DFT results

Formula	System	Method	Remark	Result
gaseous CHF2CFCF3	-	ωB97M-V//ωB97X-D3(BJ)	not checked against measurements	EA_ad 2.36 eV
gaseous AlH2(NEt2)	name: (diethylamido)dihydridoaluminium	B2GP-PLYP-D3(BJ)//ωB97X-D3(BJ)	not checked against measurements; the ion is at best metastable	EA_ad -0.12 eV; anion vertical electron detachment energy (VEDE) 0.54 eV
gaseous CHCl2Br	name: bromodichloromethane	r2SCAN-D4//ωB97X-D3(BJ)	not checked against measurements	AEA (anion consists of loosely bound fragments) 1.50 eV; VDE (fragmented anion, loosely held together) 3.47 eV
gaseous Hf(MeCp)(NMe2)2	name: bis(dimethylamido)(methylcyclopentadienyl)hafnium	ωB97M-V//ωB97X-D3(BJ)	not checked against measurements; more diffuse functions might bind the anion more	EA_ad 0.01 eV; anion vertical electron detachment energy (VEDE) 0.09 eV
gaseous SeCl2	name: selenium dichloride	ωB97M-V//ωB97X-D3(BJ)	-	EA_ad 2.40 eV
gaseous InH2(CO)	name: carbonyldihydridoindium	ωB97M-V//ωB97X-D3(BJ)	not checked against measurements	EA_ad 1.39 eV
gaseous AlMe3(PH3)	name: trimethyl(phosphine)aluminium	r2SCAN-D4//ωB97X-D3(BJ)	not checked against measurements; the ion is at best metastable; a dipole-bound anion wouldn't show in this basis	EA_ad 0.04 eV
gaseous TiF3(NCMe)	name: (acetonitrile)trifluorotitanium	ωB97M-V//ωB97X-D3(BJ)	not checked against measurements; a ground state's spin is unsure; spin-contaminated	EA_ad 0.84 eV